With PET-MAD-S 1.6 (machine-learned potential), we obtain for Pt2SSe2Te (Cm) a lowest optical phonon frequency at Γ (imaginary shown as negative) of 82.17 cm-1.

Calculations on ordered CoGe0.4Si0.6 (P4/mmm) with MACE-MPA-0 (machine-learned potential) yield a lowest optical phonon frequency at Γ (imaginary shown as negative) of 25.03 cm-1.

With DFT-PBEsol, we obtain for CoCuAl (I4mm) a lowest optical phonon frequency at Γ (imaginary shown as negative) of 210.4 cm-1.

With PET-OMat-S (machine-learned potential), we obtain for In2Sb2SeTe5 (Cm) a lowest optical phonon frequency at Γ (imaginary shown as negative) of 16.41 cm-1.

With SevenNet-0 (machine-learned potential), we obtain for AuAlTe2 (R3m) a lowest optical phonon frequency at Γ (imaginary shown as negative) of 33.89 cm-1.

With SevenNet-l3i5 (machine-learned potential), we obtain for scandium orthoaluminate (R3c) a lowest optical phonon frequency at Γ (imaginary shown as negative) of 228.3 cm-1.

With SevenNet-0 (machine-learned potential), we obtain for ordered VSe0.5S0.5 (Pmmn) a lowest optical phonon frequency at Γ (imaginary shown as negative) of 86.46 cm-1.

With PET-OMat-S (machine-learned potential), we obtain for Ge3Si6C (Cm) a lowest optical phonon frequency at Γ (imaginary shown as negative) of 101.9 cm-1.

Calculations on CrTiHfN3 (I4mm) with MACE-MPA-0 (machine-learned potential) yield a lowest optical phonon frequency at Γ (imaginary shown as negative) of 110.9 cm-1.

Calculations on ordered Sb2S1.5Te1.5 (C2/m) with DFT-PBE yield a lowest optical phonon frequency at Γ (imaginary shown as negative) of -26.18 cm-1.

Calculations on Li2TaNbO6 (Amm2) with MACE-MPA-0 (machine-learned potential) yield a lowest optical phonon frequency at Γ (imaginary shown as negative) of 60.49 cm-1.

Calculations on ZrMoIr2Si2 (Pmc21) with DFT-PBEsol yield a lowest optical phonon frequency at Γ (imaginary shown as negative) of 88.62 cm-1.